RPBE on rescaled r2SCAN geometries predicts that He trapped at a vacancy in Ta (P42/mnm) (the lowest of the inequivalent Ta sites, He next to 2 Ta) (remark: not checked against measurements) has a binding energy of interstitial He to the vacancy (positive if they attract, without zero-point energy) of 1.54 eV and a binding energy of interstitial He to the vacancy (positive if they attract, with zero-point energy from r2SCAN) of 1.55 eV. PBEsol on rescaled r2SCAN geometries predicts that He bound to the C vacancy in cubic TaC (Fm-3m, no. 225) (helium with 3 Ta and 3 C in its coordination shell) (remark: not checked against measurements) has a binding energy of interstitial He to the vacancy (positive if they attract, without zero-point energy) of 2.12 eV and a binding energy of interstitial He to the vacancy (positive if they attract, with zero-point energy from r2SCAN) of 2.18 eV.